N_O defect in amorphous InGaZnO4, at the oxygen site bound to gallium at 1.84 and 1.88 Å and to zinc at 2.03 Å before defect formation by r2SCAN meta-GGA (remark: a learned potential made the glass; not checked against measurements, and a related check on crystals missed; the RPA puts such levels lower in energy; one site in one model) -> (+1/−1) level's depth below the conduction band minimum 0.71 eV